Computed values

Compound, Case, Method, Remark, Result
α-cristobalite SiO2(101) with 4.9 F per nm², "etch step (*O)2SiF2 + HF(g) → (*O)SiF3 + *OH (HF breaking the Si-O back bond; once the site has reacted with 1 HF), 1.63 nm² cell", HSE06-D3(BJ)//r²SCAN+rVV10, -, "calculated thin-slab bandgap (before the etch step, surface states included) 8.18 eV; vacuum-aligned HOMO level of the starting slab -10.19 eV; vacuum-referenced lowest unoccupied eigenvalue of the slab prior to the step -2.01 eV; calculated gap between the highest occupied and lowest unoccupied levels of the thin slab at the TS, including surface states 8.15 eV; calculated band gap of the thin slab with adsorbed products, including surface states 8.07 eV"
Si(111) with a single fluorine atom chemisorbed on each first-layer silicon atom, "etch step (*Si)3SiF + HCl(g) → (*Si)2SiClF + *SiH (HCl breaking the Si-Si back bond), 1.15 nm² surface cell", r²SCAN+rVV10, "its k-points omit Γ, so the gap may be too wide", "calculated thin-slab bandgap (before the etch step, surface states included) 1.30 eV; calculated gap between the highest occupied and lowest unoccupied levels of the thin slab at the TS, including surface states 1.20 eV; calculated band gap of the thin slab with adsorbed products, including surface states 1.38 eV"